amorphous InGaZnO4 of low density (4.75 g/cm³), Zn atom (bonded to 4 O at 1.82 to 2.17 Å), defect-free, quenched sample 8 by r2SCAN (remark: such values missed their lab check; a learned potential made the glass) => electric quadrupole interaction constant C_Q(⁶⁷Zn) -35.3 MHz, asymmetry parameter of the nuclear quadrupole interaction 0.75
amorphous In-Ga-Zn-O (In:Ga:Zn = 1:1:2), Zn atom (bonded to 4 O at 1.91 to 2.10 Å), pristine, quenched model 1 by LAK on r2SCAN geometries (remark: such values missed their lab check; a learned potential made the glass) => electric quadrupole interaction constant C_Q(⁶⁷Zn) 24.0 MHz
amorphous In-Ga-Zn oxide (In:Ga:Zn = 3:1:2), Zn atom (bonded to 4 O; 3.82 Å from the defect) at an O vacancy holding one H (charge -1; as H on metal; the missing O was bonded to 2 In, 1 Ga and 1 Zn; nearest metals Zn at 1.9 Å, Ga at 2.0 Å, In at 2.1 Å, In at 2.4 Å and Ga at 3.4 Å) by LAK on r2SCAN geometries (remark: such values missed their lab check; a learned potential made the glass; it may ionize in a larger cell; metals trap two of the electrons, and in HSE06 such forms are almost never as stable as charge +1) => electric quadrupole interaction constant C_Q(⁶⁷Zn) -20.2 MHz